Simulation summary

With r2SCAN, we obtain for rhombohedral Cu₂CoTi₃S₈ (space group R3̄m, No. 166) a magnetisation of 0.044 T and a spin polarisation at Fermi level of 78 %.

With r2SCAN, we obtain for monoclinic LaYCr₂C₃ (space group Cm, No. 8) (remark: metallic, and in good metals electrons carry most of the heat) a bulk over shear modulus of 2.25, a longitudinal sound speed of 5.90 km/s, a transverse sound speed of 3.12 km/s, a mean sound speed of 3.49 km/s, a Debye temperature of 427 K and a minimum lattice thermal conductivity of 1.1 W/(m K).